{"compound": "B3N2P", "space_group": "No. 44", "system": "-0.5% biaxial strain in the (100) plane", "method": "PBEsol", "remark": "without LO-TO splitting", "highest Γ-point phonon frequency [cm-1]": 1007}
{"compound": "rock-salt SnSe", "space_group": "Fm-3m", "system": "-4.5% uniaxial strain along [111]", "method": "LDA", "remark": "without LO-TO splitting", "highest Γ-point phonon frequency [cm-1]": 71}
{"compound": "Ta2V4AsP5", "space_group": "No. 8", "method": "PBEsol", "calculated band-gap energy [eV]": 0.0}
{"compound": "CaAu4Sb2", "space_group": "No. 166", "method": "PET-OMAD-S (machine-learned potential)", "remark": "without LO-TO splitting", "highest Γ-point phonon frequency [cm-1]": 174}
{"compound": "BaB2HfO6", "space_group": "No. 148", "system": "+1% uniaxial strain along [11-20]", "method": "MACE-MPA-0+D3(BJ) (machine-learned potential)", "strain energy per atom [meV/atom]": 0.690, "σ (uniaxial, tension positive) [GPa]": 1.696}
{"compound": "Ga5Al3TeSe7", "space_group": "No. 156", "method": "rVV10", "V/N [Å^3/atom]": 26}
{"compound": "RuPt3", "space_group": "I4/mmm", "method": "LDA", "density of states N(E) averaged over approximately EF ± 0.2 eV [states/eV per atom]": 1.290, "average band velocity magnitude at EF [10⁵ m/s]": 3.749}
{"compound": "Cd2Zn2S3Te", "space_group": "No. 160", "method": "LDA", "B0 [GPa]": 64}
{"compound": "AlB3N3As", "space_group": "No. 160", "method": "r²SCAN", "density of states N(E) averaged over approximately EF ± 0.2 eV [states/eV per atom]": 0.100}
{"compound": "fcc calcium metal", "system": "+1.5% uniaxial strain along [111]", "method": "HSEsol", "calculated band-gap energy [eV]": 0.0, "lab value": "unstrained Ca (fcc, Fm-3m): band gap 0 eV (a metal, no gap)"}
{"compound": "Y3ScPt4", "space_group": "No. 123", "method": "PBEsol", "remark": "without LO-TO splitting", "highest Γ-point phonon frequency [cm-1]": 263}
{"compound": "AlBAs2", "space_group": "No. 115", "system": "+1.5% biaxial strain in the (001) plane, other dimensions held", "method": "PET-MAD-S 1.6 (machine-learned potential)", "remark": "without LO-TO splitting", "highest Γ-point phonon frequency [cm-1]": 629}
{"compound": "Lu3Se2SF3", "space_group": "No. 155", "method": "PBEsol", "effective mass of electrons [m_e]": 0.28}
{"compound": "Cu2SnO2", "space_group": "No. 15", "method": "r²SCAN", "Sn-site bond length averaged over the 4 nearest neighbours [Å]": 2.239}
{"compound": "Ba6SnPb2Ge3", "space_group": "No. 5", "method": "PBEsol", "E_form [eV per atom]": -0.6}
{"compound": "Cu10AgAu", "space_group": "No. 12", "method": "LDA (VWN)", "calculated band-gap energy [eV]": 0.0}
{"compound": "In2P2S2Te5Se", "space_group": "P1", "system": "+0.5% uniaxial strain along [010]", "method": "DD-RSH-CAM", "calculated direct band gap [eV]": 1.542}
{"compound": "Cd4MgBeS2Se4", "space_group": "Cm", "method": "HSE06", "E_form [eV per atom]": -0.9}
{"compound": "CaNiF6", "space_group": "No. 148", "system": "+1.5% uniaxial strain along [1-100]", "method": "PET-MAD-S 1.6+D3(BJ) (machine-learned potential)", "V/N [Å^3/atom]": 13}
{"compound": "Li3HF2", "space_group": "Immm", "method": "PBEsol", "E_form [eV per atom]": -2.1}
{"compound": "LaCu3B", "space_group": "No. 221", "method": "HSE06", "E_form [eV per atom]": 0.0}
{"compound": "WMoPt4", "space_group": "No. 123", "method": "SevenNet-l3i5 (machine-learned potential)", "V/N [Å^3/atom]": 16}
{"compound": "anatase-type tin(IV) oxide", "method": "r²SCAN", "E_form [eV per atom]": -1.8, "lab value": "SnO2 (P42/mnm): formation enthalpy -138.1 kcal/mol (291 K)"}
{"compound": "Au2CdSiSeS2Te", "space_group": "No. 8", "method": "HSE06", "max. Γ phonon freq. (computed cell) [cm-1]": 477.6, "energy of mixing ΔE_mix (reference states: Au2CdSiS3Te and Au2CdSiSe3Te, both in space group Cm) [meV/atom]": 5.062}